## gaseous OsOCl4⁻, doublet, anion of: tetrachlorooxoosmium
ωB97X-D3(BJ) results
maximum bond angle θ(Cl-Os-O): 115 deg